Calculated properties

With r²SCAN, we obtain for NbPd in Pmma an average volume per atom of 16.2 Å³ per atom. Calculations on PtP2O2 in R-3m (under 3 GPa) with r2SCAN+rVV10 (remark: without LO-TO splitting) yield a highest phonon wavenumber at q = 0 (without LO–TO splitting) of 619 cm^-1. With LDA, we obtain for Re2CoAl3 in P4/mmm an average DOS within approximately ±0.2 eV of the Fermi level of 0.793 states/eV per atom. With GGA-PBEsol, we obtain for Nb2MnVPt4 in Cmmm an enthalpy of formation of -0.57 eV atom⁻¹. Calculations on WO3 in Pbcm (uniaxial strain ε = +1.5% along [100]) with GGA-PBEsol yield a wavenumber of the lowest-lying optical phonon at the Brillouin zone centre (negative if imaginary) of -28.84 cm^-1. With GGA-PBEsol, we obtain for Zr2NbCo2 in Immm (+2.4% (001) biaxial strain) an average volume per atom of 16.8 Å³ per atom. With HSE, we obtain for NaRuO3 in P2_1/m a net magnetic moment μ of 0.20 μB/atom. Calculations on MgCdSn2O6 in R3 with LDA (remark: doubtful: it includes the strain energy of another functional's geometry) yield an enthalpy of formation of -2.07 eV atom⁻¹. With r²SCAN, we obtain for TiNbCu2 in P4/mmm (remark: doubtful) a phonon-limited basal-plane resistivity at 300 K of 21.90 μΩ cm, a 300 K lattice-scattering resistivity along c of 29.97 μΩ cm, an e-ph coupling constant of 0.884 and a mean free path l_e of conduction electrons at 300 K of 3.317 nm. With AM05, we obtain for Sc2NiAl in P4/mmm an average volume per atom of 17.1 Å³ per atom. Calculations on CaTlSCl in R3m with rVV10 yield a conduction-band effective mass of 1.19 m_0. With GW (G0W0@PBE), we obtain for BeTe in P-3m1 a calculated E_g of 2.85 eV. As measured, BeTe (zinc blende, F-43m) has a band gap of 2.8 eV (300 K, indirect, optical reflection).